First-principles data

At the HSE06 level, a C-on-O substitution complexed with a Mg-on-Ga substitution in monoclinic Ga$_{2}$O$_{3}$ (charge +2, spin 1/2, on the O site with 3 Ga at a mean 1.91 Å and the Ga site with 6 O at a mean 2.00 Å, about C1 symmetry, nucleus: Ga with 4 O at 1.79 to 1.94 Å, 2.67 Å from the atom with the most spin) (remark: the isotropic part lacks core polarization) shows a ⁶⁹Ga principal hyperfine coupling constant (smallest in magnitude) of 72.5 MHz, a ⁶⁹Ga A-tensor eigenvalue of intermediate magnitude of 72.9 MHz and a largest-magnitude principal value of the ⁶⁹Ga hyperfine tensor of 86.7 MHz.
According to HSE06, a Pt-on-Ga substitution in GaN (charge -1, spin 1, about C3v symmetry, nucleus: Ga with 4 N at 1.90 to 1.96 Å, 3.03 Å from the atom with the most spin, mean of 3 alike) (remark: the isotropic part lacks core polarization) has a ⁶⁹Ga principal hyperfine coupling constant (smallest in magnitude) of 17.3 MHz, a ⁶⁹Ga A-tensor eigenvalue of intermediate magnitude of 17.9 MHz and a largest-magnitude principal value of the ⁶⁹Ga hyperfine tensor of 23.1 MHz.